Calculated properties

- clean Ru(0001), RuO4 adsorbed on a full inhibitor layer of methanethiol (bound by MeSH → CH3S* + ½ H2; 6.3 per nm²), less one molecule per cell,, simulation cell cross-section 1.57 nm²: optB88-vdW//r2SCAN+rVV10 (remark: not checked against measurements; the inhibitors move aside, over an unknown barrier) molecular E$_{ads}$, negative for exothermic adsorption -3.15 eV
- the gas-phase dissociation ZnCl(O2CH) → ZnCl + O2CH: PBE0-D3(BJ)//ωB97X-D3(BJ) (remark: not checked against measurements) bond dissociation energy at 0 K 4.20 eV